Simulation summary

HSE06//r2SCAN+rVV10 gives the removal of one surface atom as GeHCl2(g) on Ge(100)-(2×1), with one H on each dimer atom, after adsorbing 4.7 HCl per nm² (1.28 nm² cell) (remark: not checked against measurements; a rebuilt layer, which a real surface needn't reach; an upper bound) a removal energy (at the easiest site found, with any ligands taken from the surface) of 2.39 eV.
DFT (r2SCAN) predicts that the recoil ejection of HfCl2 from the surface of monoclinic HfO2(-111), OH-terminated with 2.3 terminal and 2.3 bridging groups per nm², where Cl substitutes for OH at 3.1 per nm² (kick along the outward normal to the group HfCl2 as a whole with ligands that it shared with its neighbours, which has 5 Hf-O and 3 Cl-Hf bonds to the surface and whose Hf lies 1.83 Å below the highest atom, 1.31 nm² cell at 0 K) (remark: not checked against measurements) has a frozen-atom removal energy (to take neutral HfCl2 far away with every atom frozen) of 19.71 eV.
DD-r2SCAN predicts that As_N–B_Ga in hexagonal gallium nitride (net spin 1 μB at charge +1 and 0 μB at charge 0) (remark: such values missed their lab check) has a vertical emission energy if radiative (electron capture at charge +1) of 2.06 eV, a vertical photoionization energy (electron release from charge 0) of 3.40 eV, a vertical emission energy if radiative (hole capture at charge 0) of 0.29 eV and a vertical photoionization energy (hole release from charge +1) of 1.63 eV.
LAK on r2SCAN geometries gives rhombohedral InGaZnO4 (R3m) with Lu substituting for 11.1% of the Zn (1.4×10²¹ dopants per cm³) (crystal with Ga and Zn in separate layers, periodic array of neutral dopants, at the undoped r2SCAN lattice, no spin-orbit coupling) (remark: not checked against measurements) a dopant scattering potential for electrons (rms matrix element times cell volume, between states 0.73 Å⁻¹ apart and 1.51 eV from the band edge) of 3 eV Å³.